Simulation summary

Compound	Symmetry	Case	Method	γ_surf [J/m2]
trigonal Mg2Ga2Te5 (0001) surface	P-3m1	-	r2SCAN	0.03
Ti6ON5	C2/m	(131) surface	r2SCAN	1.46